First-principles data

tantalum nitride (Ta4N5) (I4/m), reaction: release_N2; the RPA on a reaction (on r2SCAN's orbitals, with some energies from r2SCAN) (remark: from its rivals); energy required to liberate one N2 molecule at the RPA level 1.57 eV per molecule